- hexagonal KTl2(CO3)Cl [P6_3/mmc]: r2SCAN+rVV10 incompressibility 28 GPa